Simulation summary

When the In_{C} defect in diamond (C) (charge +1, spin 1, about C3v symmetry, nucleus: C with 3 C at 1.50 Å and 1 In at 1.88 Å, 3.14 Å from the atom with the most spin) is calculated with PBEsol on HSE06 geometries, the A_iso(¹³C) is -2.34 MHz, the dipolar part of the ¹³C hyperfine interaction, (A∥ − A_iso)/2 is -0.73 MHz and the net unpaired spin inside the atomic Voronoi polyhedron is 0.008 electrons.